Calculations on a (010) slab of monoclinic Ge1 Sb2 Sn1 Te5 (Cm, monoclinic) (12.2 Å film) with SevenNet-l3i5 (machine-learned potential) yield a specific surface energy of 0.1 J/m2. With PBE+D3(BJ), we obtain for monoclinic Al1 As2 Ga3 P2 (Cm, monoclinic) an atomic volume of 22 Å³ per atom. Calculations on the neutral Ta self-interstitial in trigonal Pt1 Se4 Ta1 (P-3m1, trigonal) (24-atom cell) with r2SCAN+rVV10 yield a N(E) within ~0.4 eV of E_F of 0.412 states/eV per atom. With PET-MAD-S 1.6 (machine-learned potential), we obtain for a neutral Al-on-Ti antisite defect (site 1 of 2) in orthorhombic Al8 Ru1 Ta1 Ti2 (Amm2, orthorhombic) (36-atom cell, from the pure elements) a formation enthalpy of 1.8 eV.